compound & space group & case & theory & remark & result \\
\hline
rock-salt LiCl & Fm-3m & +1% biaxial strain in the (001) plane & r2SCAN & doubtful & mean nearest-neighbour distance 2.520 Å; shortest Li–neighbor distance in the first coordination shell 2.520 Å; longest Li–neighbour distance in the first coordination sphere 2.566 Å; out-of-plane strain ε⊥ for the (001) orientation -0.805 % \\
TiGe2O6 & C2 & on the lattice of TiSi2O6 & PBEsol & - & low-frequency dielectric constant 6.8 \\
Si3P4 & P63/m, no. 176 & - & RPBE & - & cell volume per atom 22.1 Å³ per atom \\
Ge3Si3N8 & Pm, no. 6 & -2% biaxial strain in the (001) plane & mBJ & - & effective mass of electrons 0.40 m₀ \\